First-principles data

formula	case	theory	remark	activation barrier from the separately adsorbed reactants [eV]
reaction RuCp2* + O* → Ru(cyclo[CCHCHCHCH])(Cp)* + OH* on Ru(0001) precovered with 10.1 O per nm²	surface cell area 1.59 nm²	rev-vdW-DF2	this method missed its lab check on clean surfaces' barriers; includes a transfer of charge that depends on the cell, and is probably overstated	1.21
reaction MoI* + H* → Mo* + HI* on Mo(111)	-	RPBE//rev-vdW-DF2	-	2.51
conversion of surface-bound RhCl(PF3)2 and Zn(C2H5) into surface-bound Rh(PF3)2 and Zn(C2H5)Cl on Rh(111)	-	RPBE//rev-vdW-DF2	only an estimate, as no saddle converged; a reactant or product has no intact minimum	0.51
c-[C(CH)CHCHCHCH]* + O* → c-[C(C)CHCHCHCH]* + OH* on Ir(111)	-	optB88-vdW//rev-vdW-DF2	the same calculation in rev-vdW-DF2 missed its lab check	1.39
CH3N(CH2)CHC(CH2)O* + O* -> CH2N(CH2)CHC(CH2)O* + OH* on Cu (111)	-	RPBE//rev-vdW-DF2	-	0.62